When antipolar orthorhombic ZrO2 is calculated with r²SCAN, the elastic stiffness constant C44 is 70.7 GPa, the elastic stiffness constant C55 is 130 GPa and the elastic stiffness constant C66 is 99.3 GPa. When Sc6PdTe2 [P-62m, #189] is calculated with r²SCAN, the elastic stiffness constant C11 is 120 GPa, the elastic stiffness constant C12 is 73.6 GPa, the elastic stiffness constant C13 is 49.6 GPa, the elastic stiffness constant C33 is 118 GPa and the elastic stiffness constant C44 is 53.9 GPa. When YbIr [Pm-3m] is calculated with r²SCAN, the elastic stiffness constant C11 is 174 GPa, the elastic stiffness constant C12 is 116 GPa and the elastic stiffness constant C44 is 65.8 GPa. When Mo [Pm-3n] is calculated with r²SCAN, the elastic stiffness constant C11 is 510 GPa, the elastic stiffness constant C12 is 146 GPa and the elastic stiffness constant C44 is 69.9 GPa. We ran r²SCAN on La2ScHfP4 [P2/m] and found that its elastic stiffness constant C44 is 79.2 GPa, its elastic stiffness constant C55 is 78.2 GPa, its elastic stiffness constant C66 is 59.9 GPa, its elastic stiffness constant C15 is -22.7 GPa, its elastic stiffness constant C25 is 23.0 GPa and its elastic stiffness constant C35 is -0.4 GPa. When SrHAsO4·H2O [Pbca, #61] is calculated with r²SCAN, the elastic stiffness constant C11 is 95.0 GPa, the elastic stiffness constant C12 is 47.2 GPa, the elastic stiffness constant C13 is 30.7 GPa, the elastic stiffness constant C22 is 106 GPa, the elastic stiffness constant C23 is 40.1 GPa and the elastic stiffness constant C33 is 78.8 GPa. We ran r²SCAN+U+rVV10 on CsTiI3 [C2/c] and found that its elastic stiffness constant C44 is 1.9 GPa, its elastic stiffness constant C55 is 2.1 GPa, its elastic stiffness constant C66 is 10.4 GPa, its elastic stiffness constant C15 is -0.3 GPa, its elastic stiffness constant C25 is -0.1 GPa and its elastic stiffness constant C35 is 1.1 GPa. When Y5Sn2Si2 [Cmce, #64] is calculated with r²SCAN, the elastic stiffness constant C44 is 26.0 GPa, the elastic stiffness constant C55 is 42.3 GPa and the elastic stiffness constant C66 is 14.6 GPa.